Computed values

| crystal | symmetry | case | theory | remark | IP [eV] |
|---|---|---|---|---|---|
| rhombohedral Sn₃Se₅S | R3 | nanosheet, layer count 1 | r2SCAN+D3(BJ) | doubtful | 6.4 |
| InGaAlAs3 | P63mc | (10-10) surface, 7.1 Å film | DFT-LDA | - | 5.0 |